DFT results

SCAN run on CoIr3Sb4P4 (P1) (remark: doubtful: it includes the strain energy of another functional's geometry) finished: formation energy = -0.56 eV/atom
PBEsol run on MnNi₅Zn₆ (Immm) finished: formation energy = -0.20 eV/atom
r²SCAN run on Mg2MnCl6 (C2/m) (remark: doubtful: it includes the strain energy of another functional's geometry) finished: formation energy = -1.98 eV/atom
r²SCAN+D3(BJ)-ATM run on Ba₂Ru₇O₁₈ (P-1) (remark: doubtful: it includes the strain energy of another functional's geometry) finished: formation energy = -1.53 eV/atom
MACE-MPA-0 (machine-learned potential) run on UNI (P4/nmm) (remark: doubtful: it includes the strain energy of another functional's geometry) finished: formation energy = -1.41 eV/atom
LDA run on Ti₅Cu₃ (Im-3m) finished: formation energy = -0.02 eV/atom
OFR2 run on In₇Te₁₀ (R32) (remark: doubtful: it includes the strain energy of another functional's geometry) finished: formation energy = -0.38 eV/atom
r²SCAN run on CrPd₂Au₆ (C2/m) (remark: not the ground state) finished: formation energy = -0.11 eV/atom
r²SCAN run on BaSr₃Sb₂O (I4mm) finished: formation energy = -1.85 eV/atom
LDA run on NaZn2AlSeS3 (Cm) finished: formation energy = -0.98 eV/atom
HSE06 run on Ru₂Co₃Cu₅ (P-6m2) (remark: doubtful: it includes the strain energy of another functional's geometry) finished: formation energy = 0.16 eV/atom
PBEsol run on Sc5FeZn4 (P4/mmm) finished: formation energy = -0.33 eV/atom